First-principles data

An O atom (bonded to 2 In, 1 Ga and 1 Zn; 3.25 Å from the defect) at interstitial H (charge -1; as a hydroxyl; nearest metals Zn at 2.5 Å, In at 2.7 Å, Ga at 2.9 Å, In at 3.0 Å and In at 3.0 Å) in amorphous InGaZnO4 (cooled at 270 K/ps) was studied in LAK on r2SCAN geometries (remark: such values missed their lab check; a learned potential made the glass; it may ionize in a larger cell; metals trap two of the electrons, and in HSE06 such forms are almost never as stable as charge +1), where its electric quadrupole coupling constant C_Q of the O-17 nucleus equals -2.80 MHz.